{"formula": "Si3Ge (P-4m2) with N on 6.25% of the Ge sites (7.5×10²⁰ cm⁻³)", "case": "ordered alloy, periodic array of neutral dopants, at the undoped r2SCAN lattice, site symmetry m, no spin-orbit coupling", "xc": "HSE06 on r2SCAN geometries", "remark": "not checked against measurements; another form is close in energy, and other methods may prefer it", "energy of the conduction valley at 0.33 of the way from Γ to Z relative to the band edge (undoped host) [eV]": 0.179, "change on doping in the energy of the conduction valley at 0.33 of the way from Γ to Z relative to the band edge [eV]": -0.037}
{"formula": "P-4m2 Si₃Ge with 7.5×10²⁰ As atoms/cm³ occupying 2.08% of the Si positions", "case": "ordered alloy, periodic array of neutral dopants, site beside 2 Si and 2 Ge, at the undoped r2SCAN lattice, site symmetry mm2, no spin-orbit coupling", "xc": "TASK on r2SCAN geometries", "remark": "not checked against measurements; another form is close in energy, and other methods may prefer it", "energy of the conduction valley at 0.33 of the way from Γ to Z relative to the band edge (undoped host) [eV]": 0.254, "change on doping in the energy of the conduction valley at 0.33 of the way from Γ to Z relative to the band edge [eV]": -0.017}
{"formula": "P-4m2 Si₃Ge with 1.9×10²⁰ Al atoms/cm³ occupying 1.56% of the Ge positions", "case": "ordered alloy supercell, periodic charge-neutral doping, pristine r2SCAN lattice constants, SOC not included", "xc": "LAK on r2SCAN geometries", "remark": "not checked against measurements", "energy of the conduction valley at 0.33 of the way from Γ to Z relative to the band edge (undoped host) [eV]": 0.156, "change on doping in the energy of the conduction valley at 0.33 of the way from Γ to Z relative to the band edge [eV]": -0.005}
{"formula": "Si3Ge (P-4m2) with Ga on 2.08% of the Si sites (7.5×10²⁰ cm⁻³)", "case": "ordered alloy, periodic array of neutral dopants, site beside 2 Si and 2 Ge, at the undoped r2SCAN lattice, site symmetry mm2, no spin-orbit coupling", "xc": "TASK on r2SCAN geometries", "remark": "not checked against measurements; another form is close in energy, and other methods may prefer it", "energy of the conduction valley at 0.33 of the way from Γ to Z relative to the band edge (undoped host) [eV]": 0.254, "change on doping in the energy of the conduction valley at 0.33 of the way from Γ to Z relative to the band edge [eV]": -0.001}